SnPb2CdTe4 in P2/m / DFT-r2SCAN / enthalpy of mixing ΔH_mix from the Cmmm end members Pb3CdTe4 and Sn3CdTe4 -1.535 meV per atom